Computed values

With r²SCAN, we obtain for zirconium ruthenium phosphide (ZrRuP) (space group No. 62) a rms displacement at 298 K (P, a) of 0.064 Å, a rms displacement at 298 K (P, b) of 0.061 Å and a rms displacement at 298 K (P, c) of 0.070 Å.